Calculated properties

compound	symmetry	functional	enthalpy of formation [eV/atom]
rhombohedral Zn₅La₂NaBr₂	R3̄m	r2SCAN	-0.88
rhombohedral ZnCd₂TeO₆	R3	r2SCAN	-1.35
monoclinic LaRa₂I₂Br₅	P2₁/m	r2SCAN+rVV10	-2.27
rhombohedral PdBaBr₆	R3̄	r2SCAN	-1.12